Calculated properties

## Al2Ni(11-20) [P-3m1], d_slab = 9.7 Å
MACE-MPA-0 (machine-learned potential) results
surface energy per unit area: 1.27 J m-2